Calculated properties

MnFe6Ge6 (#191), Fe_Mn–Mn_Fe double antisite, charge: 0
functional: r²SCAN
energy to exchange two nearby atoms: 0.79 eV

Ba3In2O6 (#139), Ba_In–In_Ba double antisite, charge: 0
functional: r²SCAN
energy to exchange two nearby atoms: 2.47 eV

paolovite (Pd2Sn), Pd_Sn–Sn_Pd double antisite, charge: 0
functional: r²SCAN
energy to exchange two nearby atoms: 1.94 eV

EuHg3 (#194), Eu_Hg–Hg_Eu double antisite, charge: 0
functional: r²SCAN
energy to exchange two nearby atoms: 1.44 eV